DFT results

OH-terminated α-cristobalite SiO₂(101) with 4.9 single Si-OH groups per nm², band of the bend of OH bonded to Si (the highest in wavenumber of 3 such; 2 modes per cell) at the reacting site after the step Ge-O-H* + HfCl4 → Ge-O-HfCl3* + HCl (earlier: GeCl4 binds at O-H and loses Cl as HCl, then H2O replaces the grafted group's Cl with OH, releasing HCl (three times)), supercell cross-section 1.6 nm² by r²SCAN+rVV10 (remark: not checked against measurements; the product may have lower forms) → absolute IR intensity A per cell (E-field perpendicular to the surface) 47 km/mol